silanol-terminated SiO2(101) in the α-cristobalite structure, αOH = 4.9 OH/nm² (single silanols only), reaction O-WCl4* + H2S → O-WCl3(SH)* + HCl (co-reactant's ligand exchange; following O-H* + WCl5 → O-WCl4* + HCl; the grafted W is bonded to one O and one OH of the surface), surface supercell of 1.63 nm² by RPBE//r2SCAN+rVV10 (remark: r2SCAN+rVV10 missed its lab check on barriers; the saddle may be that of another motion) → forward reaction barrier from the adsorbed state 0.70 eV, ETS relative to separated reactants 0.17 eV, reverse activation barrier measured from the adsorbed final state 0.04 eV, overall energy barrier including desorption (largest rise from any state to a later one) 0.70 eV